Formula & Symmetry & System & Theory & Remark & Result \\
\hline
Zr3In2Al & P4/mmm & neutral Al-on-Zr antisite (next to 8 In and 4 Zr), 24-atom cell & HSE06 & - & N(E) within ~0.4 eV of E_F 0.446 states/eV per atom \\
CoSi & P21/c & (001) surface, 9.0 Å film & MACE-MPA-0 (machine-learned potential) & - & surface energy 1.7 J m-2 \\
Ti6BP2 & P-62m & (10-10) surface, 5.6 Å film & BLYP & - & work function 3.0 eV \\
monoclinic CuZnGaSe3(010) surface & Cm & film 4.0 angstroms in thickness & MS1 & doubtful: it includes the strain energy of another functional's geometry & surface energy 0.3 J m-2 \\